Q: What does transition-state theory on optB88-vdW//r2SCAN+rVV10 give for H2 adsorbed on a full inhibitor layer of hexamethyldisilazane (bound by SiMe3(NHSiMe3) → Si2C6H18N* + ½ H2; 1.7 per nm²) on bare (100) face of TiN (1.78 nm² cell, gas at 10 Pa) (remark: r2SCAN+rVV10 missed its lab check on layers' densities and losses)?
A: The log10 of the fractional coverage of physisorbed or chemisorbed intact molecules in equilibrium with the gas at 250 °C, not counting reactions is -6.1.

Q: What does ωB97X-D3(BJ) give for gaseous CF3CO⁻ (singlet, anion of: trifluoroacetyl radical)?
A: The zero-point energy E<sub>ZP</sub> is 0.522 eV, the lowest harmonic vibrational frequency is 66 cm^-1 and the highest vibrational frequency in the harmonic approximation is 1652 cm^-1.

Task: estimate the HSE06 hybrid DFT result for Cl incorporated on the P sublattice in zinc-blende boron phosphide (F-43m) (remark: unreliable, as a larger cell changes the relaxation energy greatly).
Answer: average phonon energy for electron capture in charge state +2 56 meV

Task: estimate the ωB97M-V//ωB97X-D3(BJ) result for the gas-phase dissociation ZrF4(C2H4)⁺ (in loosely held pieces) → ZrF4⁺ + C2H4 (remark: not checked against measurements).
Answer: 0 K dissociation energy 4.01 eV

Task: estimate the rev-vdW-DF2//r2SCAN+rVV10 result for the reaction toluidine → C7H8N* + H* (by N-H scission, opening one of the surface's Si-O bonds; toluidine = p-toluidine) on amorphous SiO<sub>2</sub> with a methylated surface, used as a model of SiOCH, having 2.8 Si-CH<sub>3</sub> and 1.4 OH per square nanometer (1.45 nm² cell) (remark: r2SCAN+rVV10 missed its lab check on barriers; one patch of a glass that a learned potential made; the slab may have a lower form).
Answer: barrier height measured from the adsorbed state 1.93 eV and E<sub>TS</sub> − E(separated reactants) 0.94 eV

Task: estimate the r2SCAN meta-GGA result for an In atom (bonded to 6 O; 3.84 Å from the defect) at interstitial H (charge -1; as a hydroxyl; nearest metals In at 2.3 Å, Zn at 2.3 Å, In at 2.4 Å, In at 2.5 Å and In at 2.9 Å) in amorphous In-Zn oxide (In:Zn = 2:1) (remark: such values missed their lab check, which had only other elements; a learned potential made the glass; it may ionize in a larger cell; metals trap two of the electrons, and in HSE06 such forms are almost never as stable as charge +1; includes a lasting rearrangement of the glass).
Answer: QCC C_Q for In-115 255 MHz and electric-field-gradient (EFG) asymmetry η 0.83

Task: estimate the PBEsol + dilute-defect thermodynamics result for interstitial Pt in Pt2Al3 (P-3m1) (remark: not checked against measurements).
Answer: E<sub>f</sub>,eff (low T, stoichiometric composition) 1.24 eV

Task: estimate the HSE06 on r2SCAN geometries result for ZnO (P63mc) with Be on 6.25% of the Zn sites (2.6×10²¹ cm⁻³) (periodic array of neutral dopants, at the undoped r2SCAN lattice, no spin-orbit coupling) (remark: not checked against measurements).
Answer: electron–dopant scattering potential (rms matrix element × cell volume) for states 0.60 Å⁻¹ apart and 1.05 eV from the band edge 37 eV Å³

Q: What does HSE06 on r2SCAN geometries give for a Zn atom (bonded to 4 O and 1 H; to 4 O without the defect; 1.86 Å from the defect) at interstitial H (charge -1; as H on metal; nearest metals In at 1.8 Å, Zn at 1.9 Å, Zn at 1.9 Å, Zn at 2.3 Å and Ga at 3.2 Å) in amorphous In-Ga-Zn oxide (In:Ga:Zn = 2:1:1) (remark: such values missed their lab check; a learned potential made the glass; usually not the lowest form at this charge)?
A: The ⁶⁷Zn quadrupolar coupling constant C_Q is -14.7 MHz.

Q: What does HSE06 on r2SCAN geometries give for an O atom (bonded to 2 Ga and 1 Zn at 1.84 to 1.98 Å) in amorphous In-Ga-Zn oxide (In:Ga:Zn = 1:2:1) (defect-free, quenched sample 4) (remark: such values missed their lab check; a learned potential made the glass)?
A: The ¹⁷O C_Q is 5.47 MHz.

Task: estimate the HSE06 on r2SCAN+rVV10 geometries result for parallel-stacked 3-layer WS<sub>2</sub> with an AbA BcB AbA sequence (sites lettered from the bottom, anions in capitals) (remark: not checked against measurements).
Answer: CBM weight on layer 2 from the bottom 0.00 % and CBM weight on layer 3 from the bottom 50 %

Task: estimate the DD-PBE0 result for interstitial hydrogen in amorphous indium gallium zinc oxide (In:Ga:Zn = 1:1:4) (Fermi level at the conduction band minimum, against ½H2) (remark: a learned potential made the glass; the activation energy is too high, to judge by measurements).
Answer: standard deviation over samples of the lowest formation energy plus long-range migration barrier, charge +1 0.12 eV

Q: What does CCSD(T)//PBE0-D3(BJ) give for the gas-phase reaction Si(nPr)F3 → SiF3 + nPr?
A: The bond dissociation enthalpy (BDE) at 298 K is 411.8 kJ/mol.

Task: estimate the rev-vdW-DF2 with HSE06 band edges result for vanadium (V, which isn't a vacancy) on Zn's site in ZnInGaO4 (R3m) (with the pure elements as reservoirs) (remark: an unsure finite-size correction; not checked against measurements).
Answer: E<sub>form</sub> (E<sub>F</sub> at midgap) -4.50 eV and stable charge state q at midgap E<sub>F</sub> 3 e

Q: What does HSE06 on r2SCAN geometries give for Sn-substituted SiGe (F-43m, 3.7% Sn occupancy on the Si site, 8.7×10²⁰ cm⁻³) (ordered alloy, periodic array of neutral dopants, at the undoped r2SCAN lattice, no spin-orbit coupling) (remark: not checked against measurements)?
A: The number of delocalized host-band carriers per dopant atom is 0.00, the computed E<sub>g</sub> (undoped host) is 1.100 eV and the computed E<sub>g</sub> between filled and empty bands (doped supercell, sampled k-points) is 1.047 eV.

Q: What does r2SCAN+rVV10 give for the etch step *NbO + *F → NbOF(g) (the Nb is an adatom, and takes F from the terrace) on Nb(110) with 0.8 F per nm² on its terrace (1.23 nm² cell) (remark: not checked against measurements; the open-shell product is less sure)?
A: The overall activation barrier including product desorption (maximum energy increase from any state to a subsequent one) is 5.44 eV.

Q: What does LAK on r2SCAN geometries give for an O atom (bonded to 1 In, 1 Ga and 1 Zn; 3.82 Å from the defect) at interstitial H (charge +1; as a hydroxyl; nearest metals In at 2.5 Å, Zn at 2.5 Å, In at 2.7 Å, In at 2.7 Å and Zn at 2.7 Å) in amorphous 1:1:2 indium-gallium-zinc oxide (remark: such values missed their lab check; a learned potential made the glass)?
A: The ¹⁷O C_Q is 4.78 MHz.

Task: estimate the r2SCAN meta-GGA result for an In atom (bonded to 6 O; 2.70 Å from the defect) at interstitial H (charge +1; as a hydroxyl; nearest metals Zn at 2.4 Å, In at 2.4 Å, In at 2.7 Å, In at 2.8 Å and In at 3.0 Å) in amorphous In-Ga-Zn oxide (In:Ga:Zn = 4:2:3) (remark: such values missed their lab check, which had only other elements; a learned potential made the glass; the sign means little, as η is near 1).
Answer: QCC C_Q for In-115 -197 MHz and electric-field-gradient (EFG) asymmetry η 0.95

Task: estimate the r2SCAN+rVV10 result for the etch step (*Si)2(*SiH)Si(OH) + H2O(g) + H2O(g) → (*Si)2Si(OH)2 + *SiH2 + H2O(g) (H2O breaking the Si-Si dimer bond, with a second H2O as the proton's relay) on Si(100)-(2×1), with one H on each dimer atom (1.18 nm² cell).
Answer: new Si–O bond length in the product 1.65 Å and new Si–H bond length in the product 1.48 Å

Q: What does LAK give for Co1 Ta2 (I4/mcm) (r2SCAN structure)?
A: The G/A (ballistic) across (001) is 0.588 ×10¹⁵ S/m², the G/A (ballistic) across (100) is 0.612 ×10¹⁵ S/m², the G/A (ballistic) across (110) is 0.621 ×10¹⁵ S/m², the G/A (ballistic) across (101) is 0.617 ×10¹⁵ S/m² and the G/A (ballistic) across (111) is 0.629 ×10¹⁵ S/m².

Q: What does B2GP-PLYP-D3(BJ)//ωB97X-D3(BJ) give for the gas-phase dissociative ionization e⁻ + As(CF3) → As + CF3⁺ + 2 e⁻ (remark: not checked against measurements)?
A: The 0 K thermochemical threshold energy is 11.33 eV.

Q: What does RPBE on rescaled r2SCAN geometries give for Cl at an interstitial site in platinum dialuminide (Fm-3m) (another low site, Cl takes a site of Al and pushes that atom out, Cl next to 4 Pt and 4 Al, host Al displaced off the lattice sites, 0.41 Å from the nearest ideal Al site) (remark: not checked against measurements; a lower, broken-up form of the interstitial isn't counted)?
A: The ΔE without ZPE vs. the lowest-energy r2SCAN site (Cl next to 3 Pt and 4 Al, host Al off-lattice) is 0.03 eV.

Q: What does ωB97X-D3(BJ) give for the gas-phase reaction Hf(CH3O)3Cp + B(OH)(OSiH3)2 → Hf(OB(OSiH3)2)(CH3O)2Cp + CH3OH (second reactant: a molecular model of boron's hydroxyl; surface modeled: silica)?
A: The reaction entropy ΔS<sub>r</sub> (298 K, 1 bar) is -35.3 J/(mol K) and the ΔZPE of reaction is 0.0 kJ/mol.

Task: estimate the ωB97M-V//ωB97X-D3(BJ) result for the gas-phase dissociative ionization e⁻ + Si(vinyl)F2 → SiF2 + C2H3⁺ + 2 e⁻ (remark: not checked against measurements).
Answer: 0 K thermochemical threshold energy 10.38 eV

Q: What does HSE06 ΔSCF give for an O atom (bonded to 3 Al at 1.78 to 1.94 Å; 3.5 Å from the defect's centre; 3.7 Å into the amorphous Al2O3 from the interface) at an O vacancy (charge 0; 4.4 Å into the amorphous Al2O3 from the interface) in a stack of amorphous Al2O3 on amorphous SiO2 (remark: atoms' shifts narrowly missed their lab check; one small model of the interface; includes a wider rearrangement of the stack; atoms move off their sites)?
A: The change in the same atom's O 1s binding energy on introducing the defect is 0.16 eV.

Q: What does ωB97M-V//ωB97X-D3(BJ) give for the gas-phase dissociative electron attachment e⁻ + ZnMe(nPr) → Zn(nPr) + CH3⁻ (remark: not checked against measurements)?
A: The 0 K thermochemical threshold energy is 3.05 eV.

Q: What does LDA on r2SCAN+rVV10 geometries give for a freestanding Hf<sub>0.5</sub>Zr<sub>0.5</sub>O<sub>2</sub> membrane with (201) faces and 5 cation layers, derived from the antipolar orthorhombic Pbca polymorph (indexed on a 10.0 × 5.2 × 5.1 Å cell, Hf and Zr in alternate planes, bare) (remark: not checked against measurements)?
A: The energy of the parent bulk crystal relative to the bulk monoclinic (P21/c) phase is 26.8 meV per cation.

Task: estimate the r2SCAN-D4//ωB97X-D3(BJ) result for the RhCl(CO)<sub>2</sub>···H pre-reaction complex for gas-phase abstraction leading to Rh(CO)<sub>2</sub> + HCl (doublet) (remark: not checked against measurements).
Answer: H − H(separated reactants) at 298 K -160.7 kJ/mol

Q: What does transition-state theory on optB88-vdW//r2SCAN+rVV10 (no better than guessing on published processes) give for the initial uptake of MoOF4 after the inhibitor (dimethylamino)trimethylsilane (100 Pa; a layer with a one-molecule gap in each cell wherever it stays) on bare Mo(110) versus amorphous SiO2 with 4.1 OH per nm² (precursor at 10 Pa) (remark: r2SCAN+rVV10 missed its lab check on sticking probabilities; first steps on ideal surfaces, not a film's selectivity; one patch of a glass that a learned potential made; the slab has a lower form; this approach missed its lab check on selectivity; uptake on Mo(110) may be too high)?
A: The log10 of the uptake selectivity for Mo(110) over SiO<sub>2</sub> (ratio of rates) at 250 °C is 5.7.

Task: estimate the harmonic transition-state theory on optB88-vdW//rev-vdW-DF2 result for B2* dissociation to 2 B* on Rh(111) (remark: the same calculation in rev-vdW-DF2 missed its lab check on barriers).
Answer: log10 of the forward rate coefficient in s⁻¹ at 200 °C 6.8, log10 of the forward rate coefficient in s⁻¹ at 300 °C 7.9, log10 of the forward rate coefficient in s⁻¹ at 400 °C 8.7 and log₁₀(k_−1/s⁻¹), reverse step, per site with θ = 1 for each reacting adsorbate, T = 300 °C 7.2

Task: estimate the ωB97M-V//ωB97X-D3(BJ) result for gaseous CHFI (name: fluoroiodomethyl radical).
Answer: C 2p AO contribution to the ionized MO (vertical ionization) 56 %, I 5p AO contribution to the ionized MO (vertical ionization) 26 %, F 2p AO contribution to the ionized MO (vertical ionization) 10 %, C 2s AO contribution to the ionized MO (vertical ionization) 4 % and RMS radius of the orbital vacated by vertical ionization 1.6 Å

Q: What does r2SCAN+rVV10//rev-vdW-DF2 give for the formation of CH<sub>2</sub>C* and adsorbed atomic carbon from CH<sub>2</sub>CC* on Ru/Si-terminated RuSi(110) (structure type CsCl) (remark: the same calculation in rev-vdW-DF2 missed its lab check)?
A: The reaction barrier measured from the adsorbed reactant is 1.40 eV.